Computed values

vdW-DF-cx run on Co3Ir (space group P4/mmm) finished: net magnetic moment = 1.01 μB/atom
EAM (force field) run on TaW4Ti3 (space group Cmmm) finished: volume = 16.8 Å³/atom
DFT-PBE run on Sb2SeTe2, 2D sheet, under an in-plane biaxial strain of +1% finished: energy relative to the unstrained cell = 1.415 meV/atom, mean in-plane stress, positive in tension = 0.752 N/m
SCAN run on LuHf2TaO8 (space group I-4) finished: hole mass (harmonic mean over directions) = 1.938 m_e
SevenNet-l3i5 (machine-learned potential) run on Zr3Ge3N8 (space group C2), -1% (100) biaxial strain finished: volume = 12.9 Å³/atom
DFT-PBE run on CSi3 (space group P3m1), +1% uniaxial strain parallel to [0001] finished: volume = 14.9 Å³/atom
DFT-r2SCAN run on Pt2MgCoO4 (space group P2/m) finished: spin polarisation near the Fermi level = -34.60 %, largest spin moment on one atom = 0.215 μB
PBE+U run on YAgVO4 (space group P4/nmm) finished: largest spin moment on one atom = 0.330 μB